With r2SCANh, we obtain for CdSiN2 (space group Pna21) a theoretical E_gap of 2.7 eV.